Compound & Space group & Theory & Result \\
\hline
Sr2Rh3PdGa4 & P-4m2 & r2SCAN & DOS at the Fermi level 0.39 per eV per atom \\
YMoGe$_3$ & P6$_3$/mmc & r2SCAN & number of electrons in occupied 4p states per Ge atom 2.8; centre of gravity of the occupied Ge 4p states with respect to the Fermi energy -3.88 eV \\
ZrPd$_6$Pt$_2$ & P4$_2$/mnm & r2SCAN & mean atoms-in-molecules (AIM) charge on Zr 1.90 e; mean atoms-in-molecules (AIM) charge on Pd -0.14 e; mean atoms-in-molecules (AIM) charge on Pt -0.54 e \\
Ba$_2$MnTaO$_6$ & Pnma & r²SCAN+U & C$_{44}$ 99.9 GPa; C$_{55}$ 65.7 GPa; C$_{66}$ 108 GPa \\
LaCu2GeSi & I4mm & r2SCAN & interband ε$_2$ at 0.5 eV 11; interband ε$_2$ at 0.75 eV 17; interband ε$_2$ at 1 eV 18; interband ε$_2$ at 1.25 eV 22; interband ε$_2$ at 1.5 eV 19; interband ε$_2$ at 2 eV 15 \\
K$_2$PbMnCl$_6$ & C2/m & r²SCAN+U+rVV10 shifted to the HSE06 gap & refractive index along the b axis at 589 nm 1.85; n(589 nm) at 3° from the a axis 1.85; refractive index at 589 nm for light polarized nearly perpendicular to the ab plane 1.88 \\
Sr$_2$CdIrO$_6$ & P2$_1$/c & r²SCAN shifted to the HSE06 gap & long-wavelength refractive index 2.39; ion-clamped dielectric constant 5.71; optical constant n at 589 nm 2.82; zero-frequency electronic birefringence Δn(0) 0.056; Δn at 589 nm 0.220; E$_{onset}$ (direct absorption, α = 1/μm) 2.17 eV \\
Nd$_2$MgSnO$_6$ & P2$_1$/c & r2SCAN & C$_{11}$ 270 GPa; C$_{12}$ 114 GPa; C$_{13}$ 107 GPa; C$_{22}$ 241 GPa; C$_{23}$ 110 GPa; C$_{33}$ 239 GPa \\
As$_2$CuK$_4$Rb & P6$_3$/mmc, no. 194 & HSE06 & theoretical electronic band gap 1.01 eV \\
MnNb(PO$_4$)$_2$ & P2$_1$/m & r²SCAN+U & magnetic moment at the Mn site 4.12 μ_B; magnetic moment at the Nb site -0.49 μ_B \\
FeIr$_5$Al$_6$ & Cmmm & r2SCAN & ε$_1$ at 633 nm 3.6; imaginary part of the dielectric function at 633 nm 15 \\
Cu5Ga & P-62m & r2SCAN & theoretical electronic band gap 0.00 eV \\